First-principles data

[r2SCAN ΔSCF on r2SCAN+rVV10 geometries] clean C54-TiSi2(001) slab, surface Ti atom (bonded to 7 Si, and to S of the adsorbate; 0.1 Å below the adsorbate-free surface's top heavy atom) beside adsorbed atomic S, surface concentration Γ = 0.64 nm⁻² (remark: its lab check passed, but had no case like this; the thin slab distorts; the surface is metastable, as it has a lower form): E_B(Ti 2p3/2) − E_B(substrate Ti 2p3/2) = 0.49 eV, initial-state contribution to the substrate-referenced titanium 2p3/2 binding-energy shift = 0.91 eV, Ti 2p3/2 XPS shift due to final-state effects, measured from the substrate's own peak = -0.42 eV